First-principles data

a C dangling bond (backed by three Si) with added H near the interface of SiO2 on the polar faces of 4H-SiC (model 2), 1.0 Å into the 4H-SiC from interface 2, the C face, (000-1), of 4H-SiC against SiO2; r²SCAN (remark: one site in one model; a lower structure may be missing; the same calculation in HSE06 missed its lab check); passivation reaction energy (negative if exothermic) exchanging atoms with H2 molecules (Fermi level at mid-gap of 4H-SiC) -1.89 eV
Sn on Ga's site with added H near the interface of amorphous HfO2 on amorphous InGa3Zn2O8, 6.3 Å into the amorphous InGa3Zn2O8 from interface 1; HSE (remark: one site in one model; not checked against measurements); passivation reaction energy (negative if exothermic) exchanging atoms with H2 molecules (Fermi level at mid-gap of amorphous InGa3Zn2O8) -1.82 eV
Si dangling bond (backed by two O and one Si) with added H near the interface of SiO2 on Si(111), in the amorphous SiO2, 1.4 Å away from interface 1; r²SCAN (remark: one site in one model; a lower structure may be missing; the same calculation in HSE06 missed its lab check); passivation reaction energy (negative if exothermic) exchanging atoms with H2 molecules (Fermi level at mid-gap of Si) -1.50 eV
N on O's site with added H near the interface of amorphous Al2O3 on amorphous InGaZn4O7, 6.4 Å into the amorphous InGaZn4O7 from interface 1; HSE (remark: one site in one model; includes a wider rearrangement of the stack; its depth differs with its charge; not checked against measurements); passivation reaction energy (negative if exothermic) exchanging atoms with H2 molecules (Fermi level at mid-gap of amorphous InGaZn4O7) -1.67 eV
H-decorated O vacancy near the interface of amorphous SiO2 on amorphous InGaZnO4, in the amorphous InGaZnO4, 0.8 Å away from interface 1; HISS (remark: one site in one model; a lower structure may be missing; the passivant doesn't stay bonded at the defect; includes a wider rearrangement of the stack; not checked against measurements); passivation reaction energy (negative if exothermic) exchanging atoms with H2 molecules (Fermi level at mid-gap of amorphous InGaZnO4) -2.29 eV
oxygen vacancy with 2 incorporated hydrogen atoms near the interface of amorphous Al2O3 on amorphous In3GaZn2O8, in the amorphous Al2O3, 5.2 Å away from interface 1; HISS (remark: one site in one model; a nearby site is lower; a lower state of another sort isn't counted; a lower structure may be missing; the passivant doesn't stay bonded at the defect; not checked against measurements); passivation reaction energy (negative if exothermic) exchanging atoms with H2 molecules (Fermi level at mid-gap of amorphous In3GaZn2O8) -2.13 eV
H-decorated O vacancy near the interface of amorphous Al2O3 on amorphous InGa3Zn2O8, in the amorphous InGa3Zn2O8, 0.8 Å away from interface 2; HSE (remark: one site in one model; a lower structure may be missing; the passivant doesn't stay bonded at the defect; includes a wider rearrangement of the stack; not checked against measurements); passivation reaction energy (negative if exothermic) exchanging atoms with H2 molecules (Fermi level at mid-gap of amorphous InGa3Zn2O8) -1.87 eV
substitutional Sn on an In site with added H near the amorphous HfO2/amorphous In3GaZn2O8 interface, in the amorphous In3GaZn2O8, 6.6 Å away from interface 1; HISS (remark: one site in one model; not checked against measurements); passivation reaction energy (negative if exothermic) exchanging atoms with H2 molecules (Fermi level at mid-gap of amorphous In3GaZn2O8) -1.76 eV
an O vacancy with added H near the interface of amorphous HfO2 on amorphous In2O3, 2.4 Å into the amorphous In2O3 from interface 1; HSE (remark: one site in one model; a lower structure may be missing; the passivant doesn't stay bonded at the defect; includes a wider rearrangement of the stack; not checked against measurements); passivation reaction energy (negative if exothermic) exchanging atoms with H2 molecules (Fermi level at mid-gap of amorphous In2O3) -1.85 eV
an O vacancy with added H near the interface of amorphous Al2O3 on amorphous InGaZnO4, 2.5 Å into the amorphous InGaZnO4 from interface 2; HSE (remark: one site in one model; a nearby site is lower; a lower state of another sort isn't counted; a lower structure may be missing; the passivant doesn't stay bonded at the defect; includes a wider rearrangement of the stack; its depth differs with its charge; not checked against measurements); passivation reaction energy (negative if exothermic) exchanging atoms with H2 molecules (Fermi level at mid-gap of amorphous InGaZnO4) -2.75 eV
an O dangling bond (backed by one Hf) with added H near the interface of amorphous HfO2 on monolayer WSe2, 1.3 Å into the amorphous HfO2 from interface 1; r²SCAN+rVV10 (remark: one site in one model; a lower structure may be missing; not checked against measurements); passivation reaction energy (negative if exothermic) exchanging atoms with H2 molecules (Fermi level at mid-gap of monolayer WSe2) -2.02 eV
N dangling bond (backed by three Al) with added H near the interface of Al2O3 on Al0.25Ga0.75N(0001), Al2O3/Al0.25Ga0.75N interface 2, nitrogen-polar (000-1) orientation of the Al0.25Ga0.75N, 1.3 Å into the Al0.25Ga0.75N; HISS (remark: one site in one model; a lower structure may be missing; not checked against measurements); passivation reaction energy (negative if exothermic) exchanging atoms with H2 molecules (Fermi level at mid-gap of Al0.25Ga0.75N) -2.25 eV